gaseous FeH⁺, quintet, cation of: iron monohydride; ωB97X-D3(BJ); Fe-H distance 1.571 Å
gaseous FeH(CO)2⁻, triplet, anion of: dicarbonylhydridoiron; ωB97X-D3(BJ); Fe-H distance 1.694 Å; Fe-C distance (center to ligand) 1.811 Å; C-Fe-C angle 94 degrees; C-Fe-H angle 133 degrees
gaseous FeH2(CO)2⁻, doublet, anion of: dicarbonyldihydridoiron; ωB97X-D3(BJ); Fe-H distance (center to ligand) 1.592 Å; Fe-C distance (center to ligand) 1.758 Å; C-Fe-C angle 101 degrees; smallest C-Fe-H angle 88 degrees; largest C-Fe-H angle 171 degrees; H-Fe-H angle 83 degrees